At the scattering in proportion to the density of states in r²SCAN with spin-orbit coupling level, CsCaBi [#129] (temperature: 300, doping: 20) shows an n-type Seebeck coefficient S (n = 10²⁰ cm⁻³, T = 300 K, scattering rate ∝ DOS) of 9 uV/K and a Seebeck coefficient at room temperature and a hole concentration of 10²⁰ cm⁻³ (scattering rate proportional to the DOS) of 118 uV/K.